DFT results

alpha-cristobalite SiO$_{2}$ (101) surface carrying 4.9 × 10¹⁴ single silanols/cm², band of the Si-O stretch of OH bonded to Si (2 modes per cell) at the reacting site after the step Al-O-H* + Hf(NMe2)4 → Al-O-Hf(NMe2)3* + HNMe2 (earlier: AlMe3 monomer binds at O-H and loses Me as CH4, then H2O replaces the grafted group's Me with OH, releasing CH4 (twice)), 1.6 nm² surface cell by r2SCAN+rVV10 (remark: the product may have lower forms) -> average interatomic distance in the bonds that stretch 1.614 angstrom, Cartesian interatomic force constant along the bond 27.7 eV/Å²